Calculated properties

thermal atomic layer deposition of Ir on Ir(100) from Ir(CH2CHCH2)3 and NH3, with Ir(CH2CHCH2)3 dosed first, doses: 10 Pa for 2 s then 100 Pa for 10 s, with 5 s purges by a mean-field microkinetic model on optB88-vdW//rev-vdW-DF2 (worse than guessing on published processes) (remark: this model missed its lab check; the model has no sink for the precursor's carbon, so any that stays limits growth; saturation is unsure, as dense layers rebuild the surface; no growth of Ir, with solid C favoured; that may be false, as this functional puts deposition too far uphill; the cycles swing, perhaps falsely, and their mean is taken) -> net areal density of Ir atoms added per cycle at 300 °C 0.040 atoms/nm²